PBEsol gives a neutral V(Ge) center in trigonal Ba₂Au₆Ge₃ in P31m (33 atoms per supercell) a mean density of states in a window of roughly ±0.4 eV centred on E_F of 0.391 states/eV per atom.
WC gives Al substituting for Ge in Hf2PdGe2 in P4/mbm (1 in 12) a mean density of states in a window of roughly ±0.4 eV centred on E_F of 0.412 states/eV per atom.
r²SCAN gives orthorhombic Fe₃Pd₁₃ in Amm2 a mean density of states in a window of roughly ±0.4 eV centred on E_F of 0.729 states/eV per atom, a spin polarization near E_F of -47.94 % and a largest single-site spin moment (m_max) of 3.580 μ_B.
HSE06 gives an Al(In) center (next to 4 S) in rhombohedral ordered In₃Se₁.₅S₂.₅ in R3m (1-in-12 replacement) a mean density of states in a window of roughly ±0.4 eV centred on E_F of 0.185 states/eV per atom.
r²SCAN gives monoclinic Sn₅Ge₂Si₅ in Pm (remark: doubtful) a mean density of states in a window of roughly ±0.4 eV centred on E_F of 0.083 states/eV per atom.
TM gives a neutral Vac(V) center (next to 4 Cr and 4 Mo) in orthorhombic V₄MoCr₃ in Pmmm (32 atoms per supercell) a mean density of states in a window of roughly ±0.4 eV centred on E_F of 1.050 states/eV per atom.
HSE06 predicts that Y6Zn5Sn in Immm has a mean density of states in a window of roughly ±0.4 eV centred on E_F of 0.553 states/eV per atom.
r²SCAN+SOC predicts that HfZrTi2N4 in P4/mmm has a mean density of states in a window of roughly ±0.4 eV centred on E_F of 0.431 states/eV per atom.
r²SCAN predicts that a neutral Vac(Si) center (next to 8 Nb and 2 Si) in monoclinic Nb₄VSi₃ in C2/c (32 atoms per supercell) has a mean density of states in a window of roughly ±0.4 eV centred on E_F of 0.587 states/eV per atom.
r²SCAN gives tetragonal ordered Hf₁.₅Zr₀.₅Rh in P4mm a mean density of states in a window of roughly ±0.4 eV centred on E_F of 0.727 states/eV per atom.
HSE06 gives a neutral Pd vacancy in Ti2PdIn in P4/mmm (32-atom cell) a mean density of states in a window of roughly ±0.4 eV centred on E_F of 0.867 states/eV per atom.
r²SCAN+rVV10 predicts that cubic MnFeNiGa in F-43m has a mean density of states in a window of roughly ±0.4 eV centred on E_F of 0.620 states/eV per atom, a spin polarization near E_F of 55.49 % and a largest single-site spin moment (m_max) of 3.147 μ_B.
HSEsol gives a S(N) center (site 3 of 3) in hexagonal Nb₂Mo₃N₅ in P-6m2 (1-in-20 replacement) a mean density of states in a window of roughly ±0.4 eV centred on E_F of 0.310 states/eV per atom.
HSE06 predicts that a Pd(Ag) center (next to 5 Ag and 7 Au) in monoclinic Au₇Ag₅ in C2/m (1-in-15 replacement) has a mean density of states in a window of roughly ±0.4 eV centred on E_F of 0.222 states/eV per atom.
vdW-DF-cx predicts that hexagonal Nb₄InGaB₂ in P-6m2 has a mean density of states in a window of roughly ±0.4 eV centred on E_F of 0.339 states/eV per atom.
r²SCAN predicts that a Sn(Ga) center (site 2 of 3) in orthorhombic Ba₂Pt₃PdGa₄ in C222 (1-in-12 replacement) has a mean density of states in a window of roughly ±0.4 eV centred on E_F of 0.491 states/eV per atom.
HSE06 predicts that a P(N) center in tetragonal SrLaRh₂N₂ in P-4m2 (1-in-8 replacement) has a mean density of states in a window of roughly ±0.4 eV centred on E_F of 0.299 states/eV per atom.
PBEsol predicts that Sb substituting for Zr (6-fold site) in Zr3AlC2 MAX phase in P63/mmc (1 in 18) has a mean density of states in a window of roughly ±0.4 eV centred on E_F of 0.363 states/eV per atom.
HSE06 gives a neutral Hᵢ center in cubic W₃Ge in Pm-3n (32 atoms per supercell) a mean density of states in a window of roughly ±0.4 eV centred on E_F of 0.370 states/eV per atom.
r²SCAN gives a Hf(Y) center (site 2 of 2) in monoclinic Y₃Zn₂Ga₄ in C2/m (1-in-9 replacement) a mean density of states in a window of roughly ±0.4 eV centred on E_F of 0.429 states/eV per atom.
rVV10 predicts that a neutral V(Pt) center (site 4 of 4) in trigonal ordered PtS₀.₇₅Te₁.₂₅ in P3m1 (36 atoms per supercell) has a mean density of states in a window of roughly ±0.4 eV centred on E_F of 0.436 states/eV per atom.
LDA predicts that tetragonal RhSn₂ in I4/mcm has a mean density of states in a window of roughly ±0.4 eV centred on E_F of 0.390 states/eV per atom.
TM gives a Sb(Sn) center in tetragonal ScRuPtSn in I-4m2 (1-in-8 replacement) a mean density of states in a window of roughly ±0.4 eV centred on E_F of 0.310 states/eV per atom.
r²SCAN+D3(BJ)+SOC predicts that orthorhombic TaIr in Pmma has a mean density of states in a window of roughly ±0.4 eV centred on E_F of 0.754 states/eV per atom.